| crystal | case | method | remark | Bader charge of the reacting Zn atom at the transition state [e] | Bader charge of the reacting F atom at the transition state [e] | Bader charge of the reacting Si atom at the transition state [e] | Bader charge of the reacting I atom at the transition state [e] |
|---|---|---|---|---|---|---|---|
| fluorinated (10-10) facet of wurtzite-phase ZnO carrying 11.9 F per square nanometre | ligand transfer F* + SiI(CH3)3 → I* + SiF(CH3)3, which hands I to a top Zn atom (originally bonded to 4 F and 1 O), 1.34 nm² cell | r2SCAN+rVV10 | the surface is metastable, as it has a lower form | 1.40 | -0.82 | 2.79 | -0.41 |